Calculated properties

We ran r²SCAN on MnV₂C in P6₃/mmc and found that its mass density is 5.84 g/cm^3, its cohesive energy of the solid is 5.39 eV/atom and its N(EF) is 0.593 per eV per atom.
We ran r²SCAN+rVV10 on V₂TiS₇ in P2₁/m and found that its mass density is 3.38 g/cm^3, its energy above the convex hull of competing phases is 26 meV/atom, its cohesive energy of the solid is 4.71 eV/atom and its N(EF) is 0.24 per eV per atom.
When Co3Pt2O7 in P-3c1 is calculated with r²SCAN, the mass density is 9.59 g/cm^3, the energy above the convex hull of competing phases is 139 meV/atom, the cohesive energy of the solid is 4.71 eV/atom and the N(EF) is 0.56 per eV per atom.
When Tb3FeCr2Te4 in P4mm is calculated with r²SCAN, the mass density is 7.82 g/cm^3, the energy above the convex hull of competing phases is 448 meV/atom and the N(EF) is 0.36 per eV per atom.
We ran r²SCAN+U+rVV10 on TiGeO₃ in R3̄ and found that its mass density is 4.05 g/cm^3 and its energy above the convex hull of competing phases is 119 meV/atom.
When Fe₃O₄ in C2/m is calculated with r²SCAN+U, the mass density is 5.08 g/cm^3 and the energy above the convex hull of competing phases is 19 meV/atom. In the lab, Fe3O4 (inverse spinel, Fd-3m) shows a density of 5.2 g/cm³.
We ran GGA-PBEsol on Pd₅VSe in P4/mmm and found that its mass density is 10.13 g/cm^3, its energy above the convex hull of competing phases is 90 meV/atom and its N(EF) is 0.93 per eV per atom.
When Ti₂ZrSi in Cmcm is calculated with r²SCAN, the mass density is 5.06 g/cm^3, the energy above the convex hull of competing phases is 19 meV/atom, the cohesive energy of the solid is 5.54 eV/atom and the N(EF) is 0.75 per eV per atom.